First-principles data

- Ti3S3Se2Te (R3), at 1.5 GPa: SOGGA11 density of states within about 0.2 eV of the Fermi level 0.318 states/eV per atom
- Fe2CoGe (P4/mmm), (100) biaxial strain, ε = +1%: r2SCAN density of states within about 0.2 eV of the Fermi level 0.627 states/eV per atom, mean Fermi velocity 4.299 10⁵ m/s, spin polarisation near the Fermi level -45.39 %, largest spin moment on one atom 2.921 μB, energy relative to the unstrained cell 1.421 meV/atom, mean in-plane stress, positive in tension 1.714 GPa